## CoLiRb2F6 (space group Fm-3m)
r²SCAN+U results
theoretical least direct gap: 2.39 eV

## MgPtSn (space group F-43m)
GGA-PBE results
net magnetic moment: 0.0 μB per atom